Computed values

| Crystal | Symmetry | Method | Electron effective mass m* [m0] |
|---|---|---|---|
| wurtzite BeO | P63mc | DFT-LDA | 0.66 |